{"compound": "monoclinic HfO2", "space_group": "P21/c", "system": "S on O's site next to a vacancy of Hf", "method": "r²SCAN", "remark": "S_O–v_Hf(0) can rearrange into a lower defect; S_O–v_Hf can rearrange into a lower defect", "metastable charge-state transition level (-1/0) referenced to the VBM [eV]": 2.76}
{"compound": "alpha-alumina", "system": "Ga dopant on an Al site paired with a Mg dopant on an Al site", "method": "HSE06", "remark": "some electrons of Ga_Al–Mg_Al(-3) may be the host's own", "metastable charge-state transition level (-3/-2) referenced to the VBM [eV]": 7.52, "metastable charge-state transition level (-3/-2) under the CBM [eV]": 0.58}
{"compound": "HZO (HfZrO₄)", "space_group": "Pc", "system": "Sc dopant on a Hf site paired with an Y dopant on a Hf site, an ordered alloy", "method": "r²SCAN", "metastable charge-state transition level (-1/0) referenced to the VBM [eV]": -0.01, "metastable charge-state transition level (-2/-1) referenced to the VBM [eV]": 0.33}
{"compound": "m-zirconia", "system": "Cl dopant on an O site paired with a Ta dopant on a Zr site", "method": "r²SCAN", "metastable charge-state transition level (+3/+4) referenced to the VBM [eV]": -0.20, "metastable charge-state transition level (+2/+3) referenced to the VBM [eV]": -0.43, "metastable charge-state transition level (-1/0) referenced to the VBM [eV]": 4.21, "metastable charge-state transition level (-2/-1) referenced to the VBM [eV]": 4.33}
{"compound": "β-Ga2O3", "space_group": "C2/m", "system": "interstitial H next to interstitial O", "method": "HSE06", "remark": "the host may rearrange around H_i–O_i(0)", "metastable charge-state transition level (0/+1) referenced to the VBM [eV]": 3.11, "metastable charge-state transition level (0/+1) under the CBM [eV]": 1.07, "metastable charge-state transition level (-1/0) referenced to the VBM [eV]": 2.00, "metastable charge-state transition level (-1/0) under the CBM [eV]": 2.19}